When an F atom (bonded to Al of the surface) of reacted HF (split into F (on Al) and H (on O)) on amorphous Al2O3 with 7.2 OH per nm² (coverage 0.90 per nm²) is calculated with HSE06 ΔSCF on r²SCAN+rVV10 geometries (remark: its lab check passed, but had no case like this; one small patch, and a learned potential made the glass; the surface is metastable, as it has a lower form; other products may be lower), the F 1s XPS peak position on a binding-energy scale zeroed at the adsorbate-free surface's vacuum level and calibrated with one measured line is 689.86 eV.